Simulation summary

| Formula | Case | Functional | abs(ν_imag) [cm^-1] | Σq_Hirshfeld (atoms of reactant 1) [e] |
|---|---|---|---|---|
| first-order saddle point on the gas-phase protolysis pathway from SiHCl2OCH3 + CH3OH to SiHCl(OCH3)2 + HCl | singlet pathway | ωB97X-D3(BJ) | 125 | -0.26 |